Calculations on an Al atom (bonded to 1 O at 1.86 Å and 7 Ti at 2.79 to 3.07 Å; bonded to the added O; in the electrode's outer plane) at interstitial O (1.9 Å into the monoclinic HfO2(001) from the electrode's outer plane) in a stack of monoclinic-phase HfO2(001) capacitor with Ti3AlC(001) electrodes with LAK ΔSCF on r²SCAN geometries (remark: atoms' shifts narrowly missed their lab check; one small model of the interface; the stack's own moments are left out; the frozen core made Al's shifts 12% off in test molecules) yield a core-level Al 2p binding-energy shift (relative to the same atom without the defect) of 0.65 eV.
With PBEsol ΔSCF on r²SCAN geometries, we obtain for a pair made of the H interstitial and Si substituting for Al in rhombohedral LaAlO3 in R-3c (charge 0, atom: Al with 1 H at 1.82 Å and 6 O at 1.86 to 2.34 Å, 1.8 Å from the defect) (remark: such values missed their lab check, which had only other elements) a core-level Al 2p binding-energy shift (relative to the perfect crystal) of 0.12 eV.
Calculations on an Al atom (bonded to 3 O at 1.68 to 1.81 Å and 1 S at 2.41 Å; bonded to the added S; 2.0 Å into the amorphous Al2O3 from the interface) at S on O's site (charge +2; 0.6 Å into the amorphous Al2O3 from the interface) in a stack of non-crystalline Al2O3 on top of a single MoS2 monolayer with PBEsol ΔSCF on HSE06+D3(BJ) geometries (remark: atoms' shifts narrowly missed their lab check; one small model of the interface; includes a wider rearrangement of the stack; atoms move off their sites; the frozen core made Al's shifts 12% off in test molecules) yield a core-level Al 2p binding-energy shift (relative to the mean line inside the amorphous Al2O3 without the defect) of 0.32 eV, an initial-state part of the Al 2p shift (relative to the mean line inside the amorphous Al2O3 without the defect) of 0.72 eV and a final-state (screening) part of the Al 2p shift (relative to the mean line inside the amorphous Al2O3 without the defect) of -0.40 eV.
With r²SCAN ΔSCF, we obtain for a pair made of Cl substituting for O and Ca substituting for Al in α-Al2O3 in R-3c (charge 0, atom: Al with 5 O at 1.78 to 2.01 Å and 1 Cl at 2.13 Å, 2.1 Å from the defect) (remark: such values missed their lab check, which had only other elements) a core-level Al 2p binding-energy shift (relative to the perfect crystal) of 0.06 eV, an initial-state part of the Al 2p shift (relative to the perfect crystal) of 0.17 eV and a final-state (screening) part of the Al 2p shift (relative to the perfect crystal) of -0.11 eV.
Calculations on an Al atom (bonded to 3 O at 1.81 to 1.84 Å and 1 Al at 2.77 Å; 1.5 Å from the defect's centre; 2.0 Å into the amorphous Al2O3 from the interface) at an O vacancy (charge 0; 2.1 Å into the amorphous Al2O3 from the interface) in a stack of non-crystalline Al2O3 layer over a non-crystalline In3GaZn2O8 underlayer with HSE06 ΔSCF (remark: atoms' shifts narrowly missed their lab check; one small model of the interface; the frozen core made Al's shifts 12% off in test molecules) yield a core-level Al 2p binding-energy shift (relative to the mean line inside the amorphous Al2O3 without the defect) of -0.78 eV.
Calculations on an Al atom (bonded to 4 N at 1.87 to 1.91 Å; 2.3 Å from the defect's centre; 0.9 Å into the Al0.25Ga0.75N from the interface at the N face (000-1) of GaN) at interstitial H (charge +1; 2.3 Å into the Al0.25Ga0.75N from the interface at the N face (000-1) of GaN) in a stack of pseudomorphic Al0.25Ga0.75N layer on a GaN(0001) substrate with PBEsol ΔSCF on HSE06 geometries (remark: atoms' shifts narrowly missed their lab check; one small model of the interface; the alloy is an ordered stand-in; the frozen core made Al's shifts 12% off in test molecules) yield a core-level Al 2p binding-energy shift (relative to the same atom without the defect) of 0.34 eV, an initial-state part of the Al 2p shift (relative to the same atom without the defect) of 0.32 eV and a final-state (screening) part of the Al 2p shift (relative to the same atom without the defect) of 0.02 eV.
Calculations on C on N's site next to Y on Al's site in wurtzite AlN in P63mc (charge +3, atom: Al with 4 N at 1.81 to 2.28 Å and 1 C at 1.99 Å, 2.0 Å from the defect) with r²SCAN ΔSCF (remark: such values missed their lab check, which had only other elements; an unsure alignment) yield a core-level Al 2p binding-energy shift (relative to the perfect crystal) of 1.65 eV and an initial-state part of the Al 2p shift (relative to the perfect crystal) of 1.80 eV.